{"formula": "KTl", "sg": "P6₃/mmc, hexagonal", "xc": "DFT (r2SCAN)", "enthalpy of formation [eV/atom]": -0.15, "experiment": "KTl (Cmce): formation enthalpy = -13.5 kcal/mol (298 K)"}
{"formula": "Hg₃In₄I₄", "sg": "P-1, triclinic", "xc": "r²SCAN+rVV10", "enthalpy of formation [eV/atom]": -0.34}
{"formula": "LaCmPo6", "sg": "Amm2", "xc": "r²SCAN+rVV10", "enthalpy of formation [eV/atom]": -0.94}
{"formula": "NH4AgMoS4", "sg": "I-4", "xc": "r²SCAN+rVV10", "enthalpy of formation [eV/atom]": -0.42}
{"formula": "LaCu₂Al₃", "sg": "P6/mmm, hexagonal", "xc": "DFT (r2SCAN)", "enthalpy of formation [eV/atom]": -0.48}
{"formula": "Y₂ScZnC", "sg": "P4/mmm, tetragonal", "xc": "DFT (r2SCAN)", "enthalpy of formation [eV/atom]": -0.41}
{"formula": "C₄H₇N₃O", "sg": "P2₁/c, monoclinic", "xc": "r²SCAN+rVV10", "enthalpy of formation [eV/atom]": -0.17}
{"formula": "CsRbTlCl₃", "sg": "P2₁/m, monoclinic", "xc": "r²SCAN+rVV10", "enthalpy of formation [eV/atom]": -1.90}